Ta_Si defect 1.9 Å beneath the Co/Si-terminated (110) surface of CoSi2 | rev-vdW-DF2 | height of Ta above the clean surface's top atoms: -1.79 Å | displacement of Ta from the lattice site: 0.08 Å | distance from Ta to the nearest Co: 2.34 Å | distance from Ta to the nearest Si: 2.70 Å | Bader charge of Ta: 1.19 e | largest displacement of a host atom: 0.18 Å
Ta_Si in the outermost plane of the mixed Mo/Si-terminated tetragonal MoSi2(110) surface | rev-vdW-DF2 | height of Ta above the clean surface's top atoms: 0.13 Å | displacement of Ta from the lattice site: 0.14 Å | distance from Ta to the nearest Si: 2.59 Å | distance from Ta to the nearest Mo: 2.69 Å | Bader charge of Ta: 0.80 e | largest displacement of a host atom: 0.14 Å